Within r2SCAN meta-GGA, rhombohedral Zr4N3H in R3m, No. 160 is found to have a net moment of 0.00 μB/atom.
Within a learned potential, harmonic, on a structure that the potential relaxed and DFT didn't, rhombohedral KNa2AlF6 in R3, No. 146 is found to have a lowest optical phonon at Γ (negative if imaginary) by a learned potential of 59 cm⁻¹, a highest phonon at Γ without the LO shift by a learned potential of 600 cm⁻¹, a lowest phonon among the waves that double the cell (negative if imaginary) by a learned potential of 50 cm⁻¹, a most imaginary phonon (negative, or 0 if there is none) by a learned potential of 0 cm⁻¹, a top of the phonon spectrum by a learned potential of 681 cm⁻¹ and a mean phonon frequency by a learned potential of 280 cm⁻¹.
orthorhombic Re3CoOs in Ama2, No. 40 was studied in r2SCAN meta-GGA, where its largest atomic moment equals 1.06 μB, its magnetisation equals 0.00 T, its size of the spin polarisation at Fermi level equals 0.00 % and its lead of parallel spins over the best other order equals -31 meV per magnetic atom.
rhombohedral Zn2Ga3RhO8 in R-3m, No. 166 (temperature: 300, bands: hse06, carriers: electrons, doping: 19) was studied in r2SCAN's bands fitted to HSE06's (with spin-orbit coupling), where its band gap of the bands used, in HSE06 with spin-orbit coupling equals 3.45 eV.
Within anisotropic Eliashberg theory in PBEsol, Ti4SiC3 MAX phase is found to have a superconducting temperature by anisotropic Eliashberg theory of 0.6 K.
rhombohedral Cr5O12 in R-3, No. 148 (temperature: 300) was studied in Boltzmann equation in r2SCAN+U (remark: without scattering by spins), where its mean lattice thermal conductivity at 300 K by the Boltzmann equation in r2SCAN+U equals 1.21 W/(m K), its lattice thermal conductivity in its worst direction at 300 K by the Boltzmann equation in r2SCAN+U equals 1.20 W/(m K) and its ratio of the best direction's lattice thermal conductivity to the worst's at 300 K by the Boltzmann equation in r2SCAN+U equals 1.02.
Within r2SCAN meta-GGA, monoclinic Nd2MoO6 in C2/c, No. 15 is found to have a shear modulus of 53 GPa and a Young's modulus of 137 GPa.
orthorhombic ordered InAs0.6P0.4 in Imm2, No. 44 was studied in r2SCAN+rVV10, where its density equals 5.29 g/cm³, its energy above competing phases equals 3 meV/atom and its cohesive energy equals 3.31 eV/atom.
Within r2SCAN meta-GGA, hexagonal Pb3Cd2O8 in P6_3mc, No. 186 is found to have a shear modulus of 30 GPa and a Young's modulus of 83 GPa.
Experimentally, LaFe3CoSb12 (Im-3) has a thermal conductivity of 1.6 W/(m K) (300 K). LaFe3CoSb12 in R-3 (temperature: 300) was studied in r2SCAN meta-GGA, where its lattice thermal conductivity in its best direction at 300 K by the Boltzmann equation in r2SCAN equals 3.88 W/(m K), its mean lattice thermal conductivity with one isotope of each element at 300 K by the Boltzmann equation in r2SCAN equals 3.78 W/(m K), its share of the heat-carrying phonons' scattering that is by four-phonon collisions at 300 K by the Boltzmann equation in r2SCAN equals 9.0 %, its free path beyond which half of the heat is carried at 300 K by the Boltzmann equation in r2SCAN equals 42.7 nm, its lattice thermal conductivity along a at 300 K by the Boltzmann equation in r2SCAN equals 3.70 W/(m K) and its lattice thermal conductivity along b at 300 K by the Boltzmann equation in r2SCAN equals 3.70 W/(m K).
Within r2SCAN+U, K5CuO4 in P-1 is found to have an energy of formation of -1.21 eV/atom.
Within r2SCAN+rVV10, Be8SnTe10 in P2221 (temperature: 300) is found to have a lattice thermal conductivity along c at 300 K by the Boltzmann equation in r2SCAN of 6.59 W/(m K).
cubic MnPtAs in F-43m, No. 216 was studied in r2SCAN meta-GGA, where its ratio of the second-greatest to the greatest of the three principal plasma energies equals 1, its share of sunlight that a flat surface absorbs equals 52 %, its transmittance of daylight through a film 10 nm thick equals 35 %, its plasmonic quality −ε1/ε2 at 633 nm equals 0.00, its reflectance at 633 nm equals 35 % and its contrast of the reflectance between polarisations at 633 nm equals 0 points.
Within AMSET without the carriers' screening of phonons (r2SCAN's bands fitted to HSE06's, with spin-orbit coupling), Ag3Sn5P6 in I-43m (temperature: 900, bands: hse06, carriers: electrons, doping: 19) is found to have a mobility of electrons at 900 K by AMSET of 111 cm²/(V s), a mobility of electrons at 900 K by AMSET along the second-best axis of 111 cm²/(V s), a share of polar phonons in the pure crystal's scattering of electrons at 900 K of 95 %, a rate at which polar phonons scatter electrons in the pure crystal at 900 K of 47.0 per ps, a mobility with 10¹⁹ electrons per cm³ at 900 K by AMSET of 92 cm²/(V s) and a conductivity with 10¹⁹ electrons per cm³ at 900 K by AMSET of 147 S/cm.
Ca5MgZn8O2N8 in R-3m (gap: own, wavelength: 193, period: 100, width: 30, height: 150) was studied in Meep, on r2SCAN, where its wire-grid extinction ratio at 193 nm equals 36.8 dB and its wire-grid transmittance at 193 nm equals 29 %.
NaHg3 in P63/mmc was studied in r2SCAN meta-GGA, where its bulk modulus equals 26 GPa.